Computed values

crystal & symmetry & system & method & result \\
\hline
monoclinic PdMnSeS3 & Cm, no. 8 & +1.6% uniaxial strain parallel to [010] & SCAN+rVV10 & largest on-site spin moment 3.135 Bohr magnetons; elastic strain energy 1.742 meV per atom; uniaxial stress (tension positive) 1.712 GPa \\
orthorhombic Pb6Au3Gd & Cmcm, no. 63 & - & PBE+U & largest on-site spin moment 7.100 Bohr magnetons \\
orthorhombic Fe13Ba2O22 & Cmce, no. 64 & - & HSE06 & largest on-site spin moment 4.174 Bohr magnetons \\
monoclinic CrCuBaF6 & C2, no. 5 & - & MGGAC & largest on-site spin moment 2.873 Bohr magnetons \\